1. tetragonal MgCoNi<sub>2</sub>B (space group P4/mmm): DFT-r2SCAN c<sub>44</sub> 74.21 GPa, Poisson's ratio from the Hill-averaged bulk and shear moduli 0.281, polycrystalline longitudinal sound velocity 6.767 km s⁻¹, transverse sound velocity v<sub>t</sub> of the polycrystalline aggregate 3.732 km s⁻¹, Debye temperature from elastic wave velocities 556.2 K
2. orthorhombic Cu<sub>2</sub>CdTiSe<sub>4</sub> (space group Pmm2): DFT-r2SCAN ρ<sub>calc</sub> 5.338 g/cm³, mean nearest-neighbor separation 2.417 Å
3. orthorhombic ordered Cd<sub>0.5</sub>Mg<sub>0.5</sub>Se (space group Pmmn), lattice fixed to that of PbMgSe<sub>2</sub>: DFT-HSE06 computed E<sub>g</sub> 0.91 eV
4. trigonal TaSi<sub>5</sub>CGe<sub>5</sub> (space group P3m1): PET-OMAD-S (machine-learned potential) (remark: without LO-TO splitting) highest phonon wavenumber at q = 0 (without LO–TO splitting) 724 cm⁻¹
5. tetragonal V<sub>2</sub>Mn (space group I4/mmm): OFR2 near-Fermi-level density of states (DOS, window half-width ≈ 0.2 eV) 0.480 states/eV per atom, mean magnitude of the group velocity on the Fermi surface 5.007 10⁵ m/s
6. Ge2SeTe, sheet: DFT-PBEsol CBM effective mass 0.10 m0
7. InCuFe2S4 (space group I-42m), +1.5% biaxial strain in the (001) plane, other dimensions held: DFT-PBEsol near-Fermi-level density of states (DOS, window half-width ≈ 0.2 eV) 0.886 states/eV per atom, maximum site-projected spin moment 2.787 μB, elastic strain energy 3.894 meV atom⁻¹, average of the two in-plane principal stresses (tension taken as positive) 2.251 GPa
8. tetragonal NbF<sub>5</sub> (space group P4/n): DFT (LDA) computed minimum direct energy gap 5.200 eV